## LaCu3O4 (Pm-3n), at 4 GPa
DFT (r2SCAN) results
lattice parameter a: 5.698 angstrom
crystal density: 7.066 g/cm³
average nearest-neighbor distance: 2.071 angstrom
minimum distance from La to its nearest neighbors: 2.467 angstrom
maximum first-shell bond length around lanthanum: 2.467 angstrom
ΔV/V: -2.278 %

## In2Ga3AsSb4 (R3m)
DFT (r2SCAN) results
lattice parameter a: 4.393 angstrom
lattice constant c: 53.89 angstrom
crystal density: 5.534 g/cm³
average nearest-neighbor distance: 2.633 angstrom